Simulation summary

Crystal, Symmetry, System, Functional, Result
orthorhombic KMn₂GaO₆, Cmcm, transition: Curie, r2SCAN+U fit to orders, Weiss constant from a fit to ordered spin states 122 K; spin-wave bandwidth (total-energy mapping method) 46 meV
orthorhombic CdCoTe₂, Pmc2₁, transition: Néel, r2SCAN+rVV10 fit to orders, Weiss constant from a fit to ordered spin states -639 K; spin-wave bandwidth (total-energy mapping method) 84 meV; magnon velocity from energy mapping 38.2 km/s